First-principles data

Calculations on Y₂ZrInO (P4/mmm) with MACE-MPA-0 (machine-learned potential) yield a V/N of 20.9 Å3/atom.
Calculations on Y3In3Bi2O14 (C2) with AK13 yield an electron effective mass of 0.45 m_e.
Calculations on LiRhS₂ (P3̄m1) with DFT (PBEsol) yield a c13 of 41.79 GPa, a c33 of 87.16 GPa, a c44 of 33.09 GPa, a Poisson's ratio νH in the Hill approximation of 0.269, a longitudinal sound speed in the polycrystalline material of 5.275 km/s and a shear sound speed (polycrystalline) of 2.965 km/s.
Calculations on cubic titanium carbide (+1.5% uniaxial strain along [110], other dimensions held) with r2SCAN meta-GGA yield a mean nearest-neighbour distance of 2.164 angstrom, a min. Ti–1NN distance of 2.164 angstrom and a maximum distance from Ti to its first-shell neighbors of 2.180 angstrom.
With SevenNet-0 (machine-learned potential), we obtain for HfTa₃Ga₂N₂ (P3m1) (remark: doubtful: it relaxed to a cell whose proportions differ from the given one's by over 8%) a wavenumber of the lowest-lying optical phonon at the Brillouin zone centre (negative if imaginary) of 40.58 cm^-1.
With r2SCAN meta-GGA, we obtain for InAu₂Bi (Pm) (at 2 GPa) a calculated electronic band gap of 0.00 eV.
With r2SCAN+D3(BJ), we obtain for 3R-tungsten disulfide (+4.5% shear strain between [1-100] and [11-20]) a strain-induced change in total energy of 11.24 meV atom⁻¹ and a shear stress of 4.443 GPa.
With OFR2, we obtain for AgSbSn (Amm2) (remark: doubtful: it includes the strain energy of another functional's geometry) an E_form of 0.13 eV atom⁻¹.